Computed values

BiLaBa₂O₆ in C2/m, no. 12 by hybrid DFT (HSE06) => magnetization M 0.00 μ_B/atom
Fe₇Sc₃B₂ in R3̄m, no. 166 by DFT (r2SCAN) => magnetization M 1.05 μ_B/atom
Zr₂ScSb in P4₂/mmc, no. 131 by DFT (PBEsol) => magnetization M 0.00 μ_B/atom
La3Ni4Si4 in Immm by DFT (PBEsol) => magnetization M 0.00 μ_B/atom
RuNi₃Ge₂ in Pmc2₁, no. 26 by DFT (r2SCAN) => magnetization M 0.00 μ_B/atom
TaUC₂ in I4₁/amd, no. 141 by r²SCAN+rVV10 => magnetization M 0.00 μ_B/atom
In₂₆CN₂₇ in F4̄3m, no. 216 by r²SCANh => magnetization M 0.00 μ_B/atom
Y5Ta2O12 in C2/m by DFT (r2SCAN) => magnetization M 0.00 μ_B/atom